Calculated properties

r²SCAN+D3(BJ) gives CS2 (carbon disulfide) (P42/mnm) (+2.25% biaxial strain in the (001) plane) an energy relative to the unstrained structure of 0.347 meV per atom and an average in-plane stress (tensile positive) of 0.084 GPa.
PBEsol+DMFT gives MnN (manganese mononitride) (I4/mmm) (+2% biaxial strain in the (001) plane, other dimensions held) a highest long-lived on-site d-electron moment in the paramagnetic (PM) phase of 3.582 μB and a maximum instantaneous local moment of a d shell of 3.780 μB.
MACE-MPA-0 (machine-learned potential) predicts that SrMnZnAs (P4/nmm) has a mean atomic volume of 21.0 A^3/atom.
r²SCAN+D3(BJ) predicts that NbMo3S2Se6 (P3m1) has a calculated density of 6.315 g/cm^3, a mean nearest-neighbor separation of 2.504 Å, an a-axis length of 3.305 Å, a c-axis lattice parameter of 25.53 Å and an average Nb-site bond length (6 nearest neighbors) of 2.566 Å.
vdW-DF-cx predicts that SrCoCu4 (P-6m2) has a D(E) averaged from about 0.2 eV below to about 0.2 eV above EF of 0.877 states/eV per atom, a spin polarisation of the electronic states near the Fermi level of -64.83 % and a maximum local spin moment of 1.010 μB.
PBEsol gives TaMoSi2C4 (P3m1) a bulk modulus B0 of 214 GPa.
PBEsol gives AgCu3Al6 (P3m1) (on the lattice of CoCu3Al6) a D(E) averaged from about 0.2 eV below to about 0.2 eV above EF of 0.233 states/eV per atom.
SG4 gives Zn3SbI3 (Pm) a min. optical phonon freq. at Γ (imag. as negative) of 28.63 cm-1.
vdW-DF3-opt1 predicts that Cs3NbO2S2 (Imm2) (remark: doubtful) has an orientationally averaged effective hole mass (harmonic average) of 2.817 m₀.
r2SCAN predicts that AgCu5 (R32) has a D(E) averaged from about 0.2 eV below to about 0.2 eV above EF of 0.315 states/eV per atom.
LDA gives Ag3NbSeTe3 (Ima2) (Cm order with 42% unlike pairs) (remark: doubtful: it includes the strain energy of another functional's geometry) a heat of formation of -0.09 eV/atom.
PBEsol predicts that K2ZrTaO6 (Fm-3m) (+0.75% biaxial strain in the (001) plane) has a calculated Eg of 0.00 eV.
SevenNet-l3i5 (machine-learned potential) gives TiPtO4 (P2/m) a bulk modulus B0 of 234 GPa.
PBEsol gives InGaPSb (P3m1) a calculated density of 5.228 g/cm^3, a mean nearest-neighbor separation of 2.479 Å, an a-axis length of 4.219 Å, a c-axis lattice parameter of 6.951 Å and an average P-site bond length (4 nearest neighbors) of 2.520 Å.
TASK gives NaScTe2 (R-3m) a conduction-band effective mass of 0.63 m₀.
HSE06+D3 predicts that Hf2SnS5Se (P3m1) (+3% biaxial strain in the (0001) plane) has a mean atomic volume of 24.5 A^3/atom.